Formula & Space group & Functional & Calculated smallest valence-to-conduction band separation at the same k-point [eV] \\
\hline
PbTi3O7 & P21/m & DFT-r2SCAN & 2.70 \\